First-principles data

Calculations on the Ge(P) defect in zinc-blende gallium phosphide (space group F-43m) (μ_tot(q = 0) = 1 μB, μ_tot(q = -1) = 0 μB) with HISS (remark: from an extrapolated curve; such barriers missed their lab check, and real ones can be far lower) yield a height of the crossing point above the initial-state minimum in the configuration coordinate diagram, electron capture at q = 0 of 1.96 eV, a classical hole-capture energy barrier from the crossing of the configuration-coordinate curves, initial charge -1 of 0.05 eV and a Marcus barrier height for hole trapping at the defect with charge -1 of 0.01 eV.